Calculated properties

BiSbTe (space group Pnma)
functional: DFT (PBEsol)
polycrystalline shear modulus in the Voigt-Reuss-Hill approximation: 19.04 GPa
Young's modulus (Voigt–Reuss–Hill average): 47.70 GPa
νH: 0.253
longitudinal sound speed in the polycrystalline material: 2.663 km s⁻¹
transverse wave speed cT in a polycrystalline solid: 1.532 km s⁻¹
Debye temperature from elastic constants: 160.8 K

Cd3MgS3Se (space group P4/mmm)
functional: PET-MAD-S 1.6 (machine-learned potential)
polycrystalline shear modulus in the Voigt-Reuss-Hill approximation: 37.99 GPa
Young's modulus (Voigt–Reuss–Hill average): 97.80 GPa
second-order elastic constant C11: 128.4 GPa
second-order elastic constant C12: 50.82 GPa
second-order elastic constant C13: 50.63 GPa
second-order elastic constant C33: 128.6 GPa

Nb₄Mo₃Ru (space group Pmmm)
functional: PET-OMat-S (machine-learned potential)
polycrystalline shear modulus in the Voigt-Reuss-Hill approximation: 79.61 GPa
Young's modulus (Voigt–Reuss–Hill average): 212.8 GPa
νH: 0.337
longitudinal sound speed in the polycrystalline material: 5.853 km s⁻¹
transverse wave speed cT in a polycrystalline solid: 2.904 km s⁻¹
Debye temperature from elastic constants: 379.4 K

TiSi₃NbC₅ (space group P3m1)
functional: MACE-MPA-0 (machine-learned potential)
polycrystalline shear modulus in the Voigt-Reuss-Hill approximation: 72.45 GPa
Young's modulus (Voigt–Reuss–Hill average): 192.8 GPa
second-order elastic constant C11: 323.4 GPa
second-order elastic constant C12: 127.7 GPa
second-order elastic constant C13: 108.4 GPa
second-order elastic constant C33: 368.0 GPa